We ran r²SCAN on Al2CaZn5 in Immm, orthorhombic and found that its Al quadrupolar coupling magnitude is 3.94 MHz and its highest nuclear quadrupole resonance frequency of aluminum is 1.10 MHz.

We ran r²SCAN on Ta2Nb3Al in Cmmm and found that its dip position in the reflection spectrum is 410 nm and its dip reflectivity R_dip is 44 %.